| Crystal | Space group | Case | Theory | Remark | Lower vibrational energy ħω of Ar perpendicular to the migration path (host atoms fixed) [meV] | Upper local-mode energy ħω_⊥ of argon transverse to the path (frozen host) [meV] |
|---|---|---|---|---|---|---|
| Pd | Fm3̄m, no. 225 | Ar diffusing interstitially, at rest Ar takes a site of Pd and pushes that atom out, at the highest saddle for diffusion in three dimensions, Ar next to 6 Pd, host Pd displaced off the lattice sites | r²SCAN | run without spin, though r2SCAN would give the crystal moments | 22 | 41 |